First-principles data

Task: estimate the r2SCAN+rVV10 result for WSnS4 (Pmmn).
Answer: lattice constant a 3.363 Å, b 11.97 Å, c 6.245 Å, volumetric mass density 5.690 g/cm3, average nearest-neighbor distance 2.445 Å and average interlayer spacing 5.987 Å